DFT results

compound, space group, case, functional, result
HfPdZn4, "P4/mmm, tetragonal", -, HSE03, density of states within about 0.4 eV of the Fermi energy 0.400 states/eV per atom
wolframite-type FeMoO4, P2/c, -, GGA-PBEsol, density of states within about 0.4 eV of the Fermi energy 0.502 states/eV per atom; spin polarization around the Fermi energy -96.38 %; arithmetic mean of the Voigt and Reuss shear moduli 59.74 GPa; Young's modulus E in the Hill approximation 160.9 GPa; highest spin magnetic moment among all atomic sites 3.442 Bohr magnetons; Voigt-Reuss-Hill Poisson ratio ν_VRH 0.346
Ag2Cd2Pt, "Cm, monoclinic", -, r²SCAN, density of states within about 0.4 eV of the Fermi energy 0.301 states/eV per atom; ΔH_mix relative to PtAg4 (I4/m) and PtCd4 (I4/m) -60.37 meV atom⁻¹
Ge5Si8Sn, "R3m, rhombohedral", -, r²SCAN, density of states within about 0.4 eV of the Fermi energy 0.075 states/eV per atom
Te2V3, "Fmmm, orthorhombic", -, vdW-DF3-opt2, density of states within about 0.4 eV of the Fermi energy 0.732 states/eV per atom
IrNi7, "Fm-3m, cubic", "ruthenium-on-iridium substitution, 1 in 4", GGA-PBEsol, density of states within about 0.4 eV of the Fermi energy 1.587 states/eV per atom; spin polarization around the Fermi energy -40.33 %; highest spin magnetic moment among all atomic sites 0.824 Bohr magnetons
L12 AuCu3, "Pm-3m, cubic", "magnesium-on-copper substitution, 16.7% Mg", r²SCAN, density of states within about 0.4 eV of the Fermi energy 0.293 states/eV per atom
O2Se3Y4, "C2/m, monoclinic", "sulfur-on-selenium substitution (6-fold site), 1 in 9", GGA-PBEsol, density of states within about 0.4 eV of the Fermi energy 0.313 states/eV per atom